1. YCp3 adsorbed on α-cristobalite SiO2(101) with 4.9 single silanols per nm², adsorbed as the whole molecule, 0.61 per square nanometre: RPBE-D3//r2SCAN+rVV10 (remark: the same calculation in r2SCAN+rVV10 missed its lab check) energy of adsorption, negative when adsorption is favorable -1.17 eV
2. Ga2Cl6 adsorbed on hydroxylated α-Al2O3(0001), with 15.3 bridging OH per nm², coverage 0.73 per nm², intact: r2SCAN+rVV10 (remark: not checked against measurements; partly dissociated, with a bond stretched by over 18%; at best metastable, as a reacted form is lower in r2SCAN+rVV10) energy of adsorption, negative when adsorption is favorable -2.59 eV
3. freestanding MoS2 monolayer with adsorbed HCHO, adsorbed as the whole molecule, 0.72 per square nanometre: ωB97M-V//r2SCAN+rVV10 (remark: not checked against measurements) energy of adsorption, negative when adsorption is favorable -0.20 eV
4. Br* on hydroxylated m-ZrO2(-111) at 4.5 bridging OH per nm², θ = 0.75 nm⁻²: r2SCAN+rVV10 (remark: not checked against measurements) energy of adsorption, negative when adsorption is favorable -1.21 eV, E(adsorbate/surface) − E(surface) − ½E(Br2) -0.04 eV